Computed values

With r2SCAN, we obtain for the (21-30) surface of WOs3Ir3 (space group P63/m) a specific surface energy of 3.40 J/m^2. With r2SCAN+rVV10, we obtain for Tl2Al2W3MoO16 (space group P3m1) a bulk modulus of 51 GPa. With HSE06, we obtain for Y2TeO6 (space group P321) a calculated bandgap of 5.20 eV. Calculations on the Mn-Fe-Ni-Ir compound Mn2FeNi6Ir3 (space group P-3m1) with r2SCAN yield a calculated bandgap of 0.00 eV. With r2SCAN, we obtain for bismuth nickel oxide (Bi2Ni2O7) (space group Fd-3m) a modulus of elasticity in shear of 60 GPa and an E-modulus of 162 GPa. Calculations on silver beryllium aluminum telluride (AgBeAlTe3) (space group Cm) with r2SCAN+rVV10 yield a magnetization M of 0.00 μB per atom. With r2SCAN+rVV10, we obtain for the Mo-Tc-Bi compound Mo8TcBi (space group Cmcm) (no spin) a formation energy of 0.03 eV/atom. With r2SCAN, we obtain for Mo3Sb2O12 (space group Pbcn) a crystal density of 3.67 g/cc, an energy relative to the most stable decomposition products of 47 meV per atom and an energy of cohesion of 5.15 eV/atom. With optB86b-vdW, we obtain for MoAs2Te2 (space group P3m1) a formation energy of -0.13 eV/atom. With r2SCAN, we obtain for LuAuSn (space group F-43m) a crystal density of 11.28 g/cc, an energy relative to the most stable decomposition products of -162 meV per atom and an energy of cohesion of 4.52 eV/atom. Calculations on VMnSn2Sb2 (space group F222) with HSE06 yield a calculated bandgap of 0.00 eV. With r2SCAN+rVV10, we obtain for Ba3Au3C16 (space group Pmm2) a crystal density of 6.17 g/cc, an energy relative to the most stable decomposition products of 31 meV per atom, an energy of cohesion of 6.64 eV/atom and a DOS at the Fermi level of 0.25 per eV per atom.